First-principles data

RbBaF3 (R3c) | PBE0+SOC | V/N: 23.9 Å³ per atom